ordered LiCl₀.₈Br₀.₂ (No. 71) (under an applied pressure of 10 GPa) was studied in DFT (PBEsol), where its longest Br–X distance (X = first-shell neighbor) equals 2.493 angstrom and its relative volume change equals -17.65 %.